## orthorhombic palladium monosilicide, (110) slab, film thickness 8.7 Å
r²SCAN+SOC results
remark: doubtful: it includes the strain energy of another functional's geometry
E_surf: 1.41 J/m²

## AlSn2Ti5 (I4/mcm), (101) slab, film thickness 11.5 Å
r²SCAN results
E_surf: 1.77 J/m²

## Cd4HgSTe4 (R3m), (11-20) slab, film thickness 4.5 Å
GGA-PBEsol results
E_surf: 0.20 J/m²

## GaPd2Y (Pnma), (100) slab, film thickness 10.9 Å
r²SCAN+D3(BJ)-ATM results
E_surf: 1.78 J/m²